Computed values

Crystal  Symmetry  Case  Functional  Remark  E_surf [J m⁻²]  experiment
Bi₃O₁₂Sr₅(1̄12) slab  No. 2  -  r2SCAN meta-GGA  -  0.90  -
thortveitite (Sc2Si2O7)  C2/m  (111) surface  r2SCAN meta-GGA  -  1.25  -
CuSb₃Zr₅(213̄0) slab  No. 193  -  r2SCAN+rVV10  -  1.67  -
AsBePSn(201̄) slab  No. 9  -  r2SCAN meta-GGA  -  0.91  -
C₄HfZr₄(13̄1) slab  No. 2  -  r2SCAN meta-GGA  -  1.88  -
La3As4  I-43d  (110) surface  r2SCAN meta-GGA  perhaps lowered by a distortion  0.49  -
CaCl₄₀Tl₂₄Zn₇(110) slab  No. 119  -  r2SCAN meta-GGA  -  0.15  -
nickel metasilicate(100) slab  No. 15  -  r2SCAN meta-GGA  -  1.20  -
fcc nickel(111) slab  -  spin polarization neglected  r2SCAN+rVV10  -  2.65  Ni (Fm-3m): mean surface energy = 2.28 J/m² (solid-vapor surface)
MoNb₅(111) slab  No. 12  -  r2SCAN meta-GGA  -  2.61  -
LaPt₅(213̄1) slab  No. 191  -  r2SCAN meta-GGA  -  1.72  -
TcRu3  P63/mmc  (0001) surface  r2SCAN meta-GGA  -  2.78  -
B₃Nb₂(170) slab  No. 63  -  r2SCAN meta-GGA  -  2.67  -
Sc₂Si₄Ti₃(113̄) slab  No. 14  -  r2SCAN meta-GGA  -  1.97  -
HfTaC2  R-3m  (10-14) surface  r2SCAN meta-GGA  -  1.75  -
RhTe7Se32  P1  (101) surface  r2SCAN+rVV10  perhaps lowered by a distortion  0.21  -
InRe4C14O14I3  C2/c  (11-1) surface  r2SCAN+rVV10  -  0.11  -
Ag₃Al(102) slab  No. 59  -  r2SCAN meta-GGA  -  1.01  -
Li3Ag3Sn  P63/m  (41-50) surface  r2SCAN+rVV10  -  0.90  -
skutterudite CeRu₄Sb₁₂(110) slab  -  -  DFT (PBEsol)  -  1.46  -
AlGaSb₂(112̄0) slab  No. 160  -  r2SCAN meta-GGA  -  0.61  -
strontium aluminate(010) slab  No. 14  -  r2SCAN meta-GGA  -  1.47  -
La₁₆MoPd₁₅Sb₃₂(112) slab  No. 121  -  r2SCAN+rVV10  -  0.94  -
Rh3SnB  I4/mcm  (001) surface  r2SCAN meta-GGA  -  1.64  -